When the (010) surface of BeZnS2 in Pmc21 (6.3 Å film) is calculated with mTASK, the conduction band minimum below the vacuum level is 1.55 eV.

When the (010) honeycomb layered Na3SbCo2O6 surface (13.6 Å film) is calculated with HISS, the conduction band minimum below the vacuum level is 1.54 eV.

We ran HSEsol on the (010) monoclinic MgBi2O4 surface in C2/m (6.7 Å film) and found that its conduction band minimum below the vacuum level is 2.75 eV.

We ran r2SCAN on the (101) tetragonal BaBe2N2 surface in I4/mcm (4.7 Å film) and found that its conduction band minimum below the vacuum level is 0.89 eV.

When the (11-20) rhombohedral RbTlI2 surface in R3m (7.4 Å film) is calculated with PBEsol, the conduction band minimum below the vacuum level is 2.32 eV.

When the (100) surface of SrGeV2O8 in C2/m (12.6 Å film) is calculated with HSE06, the conduction band minimum below the vacuum level is 4.88 eV.

We ran HSE06 on the (010) monoclinic ZrPdGe surface in P21/m (3.9 Å film) (remark: doubtful: this k-mesh is coarse for a metal) and found that its conduction band minimum below the vacuum level is 4.27 eV.

When the (11-20) trigonal NaFeO6I surface in P312 (10.0 Å film) is calculated with PBEsol, the conduction band minimum below the vacuum level is 6.35 eV.

When the (110) tetragonal GeSiC surface in I41md (14.2 Å film) is calculated with PBEsol, the conduction band minimum below the vacuum level is 5.04 eV.

We ran PBEsol on the (110) zinc-blende cadmium(II) selenide surface in F-43m (4.3 Å film) and found that its conduction band minimum below the vacuum level is 3.83 eV. Measurements on CdSe (P63mc) find an electron affinity of 4.95 eV (approximate value).

When the (110) monoclinic Ca2Ni3O8 surface in C2/m (15.0 Å film) is calculated with LDA, the conduction band minimum below the vacuum level is 5.20 eV.

We ran r2SCAN on the (001) orthorhombic In2BiTe surface in Cmcm (12.3 Å film) and found that its conduction band minimum below the vacuum level is 4.05 eV.